1. Hf1 Mo1 Se2 Te2 in P-6m2, on the lattice of TiMoSe2Te2: rVV10 mean NN distance 2.742 angstrom, average nearest-neighbor distance at the 6-coordinate Hf site 2.877 angstrom
2. graphite (C) in P63/mmc, +2% uniaxial strain along [1-100]: r²SCAN+rVV10 calculated energy band gap 0.0 eV [lab value: unstrained C (graphite, P63/mmc): band gap 0.0 eV (0 K)]
3. Al1 B1 Ga1 P3 in Imm2: MN15-L calculated energy band gap 1.2 eV
4. La2CoNiS6 in R-3: optB88-vdW mean atomic volume 19 Å^3/atom
5. LaZnGe (lanthanum zinc germanide) in Imma: GGA-PBEsol B_0 74 GPa
6. ZnSiN2 in I-42d, -1.2% biaxial strain in the (001) plane: r²SCAN mean atomic volume 10 Å^3/atom
7. CsVOCl4 in C2: PET-OMAD-S (machine-learned potential) Hill-averaged shear modulus G_H 3.96 GPa, aggregate Young's modulus Y (VRH) 10.24 GPa, Poisson's ratio (Voigt–Reuss–Hill average) 0.293, longitudinal sound velocity v_l (polycrystalline) 2.124 km s⁻¹, polycrystalline shear wave velocity 1.148 km s⁻¹, Θ_D (elastic) 127.2 K
8. ZrRuZn in P-62m: PET-OMat-S (machine-learned potential) E_form -0.4 eV per atom